Calculated properties

According to optB86b-vdW, a neutral Cu-on-Au antisite (site 1 of 2) in Au3Cu5Sn8 [P-3m1] (48-atom cell) has a D(E) averaged from about 0.4 eV below to about 0.4 eV above EF of 0.353 states/eV per atom.

According to GGA-PBEsol, tetragonal Al8NiZr2 [No. 123] has a D(E) averaged from about 0.4 eV below to about 0.4 eV above EF of 0.381 states/eV per atom.

At the r²SCAN level, rhombohedral Cr3FeNb2 [No. 166] shows a D(E) averaged from about 0.4 eV below to about 0.4 eV above EF of 0.799 states/eV per atom, a spin polarisation near the Fermi level of 22.12 % and a maximum local spin moment of 2.502 μ_B.

According to HISS, a neutral nickel monovacancy (site 5 of 7) in monoclinic CoGe4Ni7 [No. 6] (24-atom host supercell) has a D(E) averaged from about 0.4 eV below to about 0.4 eV above EF of 0.264 states/eV per atom.

At the r²SCAN level, a neutral Fe-on-Ni antisite (site 5 of 5) in Fe3PtNi8 [P2/m] (24-atom cell) shows a D(E) averaged from about 0.4 eV below to about 0.4 eV above EF of 0.623 states/eV per atom, a spin polarisation near the Fermi level of -56.34 %, a net μ_spin per cell of 32.75 μ_B and a maximum local spin moment of 3.158 μ_B.

At the r²SCAN level, Zr5Si3 [P-31m] shows a D(E) averaged from about 0.4 eV below to about 0.4 eV above EF of 0.477 states/eV per atom.

According to r²SCAN, a hafnium-for-tantalum substitution in hexagonal Al3RhTa2 [No. 194] (1 in every 12 substituted) has a D(E) averaged from about 0.4 eV below to about 0.4 eV above EF of 0.579 states/eV per atom.

At the WC level, monoclinic Ga2In3Te5 [No. 12] shows a D(E) averaged from about 0.4 eV below to about 0.4 eV above EF of 0.425 states/eV per atom.